First-principles data

* rhombohedral In$_{3}$Se$_{4}$ in R$\bar{3}$m, Re substitutional on In (3-fold site), 1/12 substitution: HISS (remark: doubtful: the k-mesh, or the interpolation on it, may be too coarse) total spin moment per cell 2.718 μ_B, largest atomic spin magnetic moment 2.036 μ_B
* Fe3O4 in Amm2, Ni substituting for Fe (site 1 of 2), 1 in 18: HSE06 total spin moment per cell 2 μ_B
* orthorhombic CuC$_{2}$N$_{3}$ in Cmcm, Al substitutional on C, 1/12 substitution: MS0 total spin moment per cell 1 μ_B, largest atomic spin magnetic moment 0.224 μ_B
* tetragonal Cs$_{2}$CaI$_{4}$ in I4/mmm, Se substitutional on I (2-fold site), 1/20 substitution: r2SCAN+D3(BJ)-ATM total spin moment per cell 1 μ_B, largest atomic spin magnetic moment 0.682 μ_B